Calculated properties

formula & symmetry & method & result \\
\hline
trigonal Sn$_{2}$Al$_{2}$BaO$_{8}$ & P-3 & DFT-PBEsol & elastic constant C33 101.0 GPa; elastic constant C44 17.54 GPa; Poisson's ratio (Hill average) 0.368; longitudinal speed of sound in a polycrystal 5.018 km/s; transverse speed of sound in a polycrystal 2.292 km/s; elastic Debye temperature 297.7 K \\
ReW3Se7Te & P3m1 & rVV10 & elastic constant C33 54.77 GPa; elastic constant C44 13.65 GPa; Poisson's ratio (Hill average) 0.241 \\
rhombohedral ZrS$_{2}$ & R-3m & r2SCAN+rVV10 & elastic constant C33 35.29 GPa; elastic constant C44 6.03 GPa; Poisson's ratio (Hill average) 0.257 \\
rhombohedral Al$_{3}$GaSc$_{2}$ & R-3m & HSE03 & elastic constant C33 177.8 GPa; elastic constant C44 74.87 GPa; Poisson's ratio (Hill average) 0.191; longitudinal speed of sound in a polycrystal 7.092 km/s; transverse speed of sound in a polycrystal 4.381 km/s; elastic Debye temperature 550.4 K \\